With r²SCAN ΔSCF on r²SCAN+rVV10 geometries, we obtain for a surface Ti atom (bonded to 3 N, and to 2 F of the adsorbate; 1.0 Å above the adsorbate-free surface's top heavy atom) beside reacted F2 (split into 2 × F (on Ti)) on TiN(111) with NH adsorbed at 100% of the lattice positions that the next N atoms would occupy (at a coverage of 1.08/nm²) (remark: its lab check passed, but had no case like this; an idealized termination; other products may be lower) a Ti 2p3/2 relative binding energy (substrate line set to zero) of 1.56 eV, an initial-state contribution to the Ti 2p3/2 core-level shift relative to the substrate peak of 0.90 eV and a screening component of the substrate-referenced titanium 2p3/2 binding-energy shift of 0.66 eV.
With PBEsol ΔSCF on r²SCAN+rVV10 geometries, we obtain for a surface Ti atom (bonded to 5 O, and to I of the adsorbate; 0.8 Å below the adsorbate-free surface's top heavy atom; one of 3 alike) beside intact adsorbed HfI4 on clean (101) face of TiO2 in the anatase structure (at a coverage of 0.86/nm²) (remark: its lab check passed, but had no case like this; less sure, as electrons probably drifted into a level that the hole pulls down; less sure for a transition metal in a compound) a Ti 2p3/2 relative binding energy (substrate line set to zero) of -0.35 eV.
With r²SCAN ΔSCF on r²SCAN+rVV10 geometries, we obtain for a surface Ti atom (bonded to 8 Si, and to S of the adsorbate; 0.1 Å below the adsorbate-free surface's top heavy atom) beside reacted SF4 (split into S (on Si and Ti), 3 × F (on Ti) and F (on Si and Ti)) on bare C54-TiSi2(001) (coverage 0.64 per nm²) (remark: its lab check passed, but had no case like this; the thin slab distorts; the surface is metastable, as it has a lower form; other products may be lower) a Ti 2p3/2 relative binding energy (substrate line set to zero) of 0.44 eV, an initial-state contribution to the Ti 2p3/2 core-level shift relative to the substrate peak of 0.74 eV and a screening component of the substrate-referenced titanium 2p3/2 binding-energy shift of -0.30 eV.